Computed values

## thermal atomic layer deposition of NbSi2 from NbCl5, followed by SiH4 and then H2, on the Si-terminated NbSi2(10-12) surface, doses: 10 Pa for 2 s then 100 Pa for 10 s then 100 Pa for 10 s, with 5 s purges
a mean-field microkinetic model on optB88-vdW//rev-vdW-DF2 (worse than guessing on published processes) results
remark: this model missed its lab check; some by-products' volatility is assumed; saturation is unsure, as dense layers rebuild the surface; no growth of NbSi2; that may be false, as this functional puts deposition too far uphill; the outcome rests on a by-product's vapour pressure, which is very unsure
net number of Nb atoms deposited per unit area per cycle at 100 °C: 0.0090 atoms/nm²
net number of Si atoms deposited per unit area per cycle at 100 °C: 0.018 atoms/nm²